DFT results

We ran r2SCAN on Ni<sub>2</sub>MgGe (Fm-3m, no. 225) and found that its magnetic moment per atom is 0.00 μ_B/atom.
When Li2MgHf2N4 (Pm) is calculated with r2SCAN, the magnetic moment per atom is 0.00 μ_B/atom.
When ZrSb<sub>2</sub> (P4/nmm, no. 129) is calculated with r2SCAN, the magnetic moment per atom is 0.00 μ_B/atom.
When Ti16NiPt16Ge16 (I-43m) is calculated with r2SCAN, the magnetic moment per atom is 0.00 μ_B/atom.
When YSc2In3Se6 (P63/mcm) is calculated with r2SCAN+rVV10, the magnetic moment per atom is 0.00 μ_B/atom.
When KGe<sub>2</sub>N<sub>3</sub> (Cmc2<sub>1</sub>, no. 36) is calculated with r2SCAN, the magnetic moment per atom is 0.00 μ_B/atom.
We ran r2SCAN on NiCoSb (F-43m, no. 216) and found that its magnetic moment per atom is 0.00 μ_B/atom.
When As<sub>2</sub>Se<sub>3</sub> (P2<sub>1</sub>2<sub>1</sub>2, no. 18) is calculated with r2SCAN+D4, the magnetic moment per atom is 0.00 μ_B/atom.
We ran r2SCAN on Y<sub>7</sub>NaC<sub>4</sub> (P-6m2, no. 187) (remark: the magnetic order is undecided) and found that its magnetic moment per atom is 0.02 μ_B/atom.
We ran r2SCAN+U on MnCdBa<sub>2</sub>O<sub>4</sub> (P3<sub>1</sub>21, no. 152) and found that its magnetic moment per atom is 0.00 μ_B/atom.
When Zn2NiFe3O8 (C2/m) is calculated with r2SCANh, the magnetic moment per atom is 0.00 μ_B/atom.
We ran r2SCAN+rVV10 on TlTeO<sub>4</sub> (R-3m, no. 166) (remark: the magnetic order is undecided) and found that its magnetic moment per atom is 0.06 μ_B/atom.
We ran r2SCAN on Mg<sub>5</sub>Na<sub>2</sub>B<sub>4</sub>N<sub>8</sub> (C222, no. 21) and found that its magnetic moment per atom is 0.00 μ_B/atom.
We ran HSE06 on HgVO2(PO4) (P21/c) and found that its magnetic moment per atom is 0.00 μ_B/atom.
We ran r2SCAN on Ir5Ge3 (R-3m) and found that its magnetic moment per atom is 0.00 μ_B/atom.
We ran r2SCAN on TaCo (Cmcm) and found that its magnetic moment per atom is 0.00 μ_B/atom.
We ran r2SCAN on ThSiC2 (Cmce) and found that its magnetic moment per atom is 0.00 μ_B/atom.
We ran r2SCAN+rVV10 on Cs2Ni3In5 (P6/mmm) and found that its magnetic moment per atom is 0.00 μ_B/atom.
We ran r2SCAN on AlOsLu (Pnma, no. 62) and found that its magnetic moment per atom is 0.00 μ_B/atom.
When Pt<sub>2</sub>PdAs (Cmcm, no. 63) is calculated with r2SCAN, the magnetic moment per atom is 0.00 μ_B/atom.
We ran r2SCAN on SnLa<sub>6</sub>Ge<sub>2</sub>S<sub>14</sub> (P3, no. 143) and found that its magnetic moment per atom is 0.00 μ_B/atom.
We ran r2SCAN on Zr<sub>4</sub>TlO<sub>2</sub>N<sub>3</sub> (R-3m, no. 166) and found that its magnetic moment per atom is 0.00 μ_B/atom.
We ran r2SCAN+U+rVV10 on HfTaMoO6 (P42nm) and found that its magnetic moment per atom is 0.00 μ_B/atom.
We ran r2SCAN+rVV10 on Be<sub>2</sub>Hg<sub>16</sub>GdLiSe<sub>20</sub> (P-4, no. 81) (remark: the magnetic order is undecided) and found that its magnetic moment per atom is 0.17 μ_B/atom.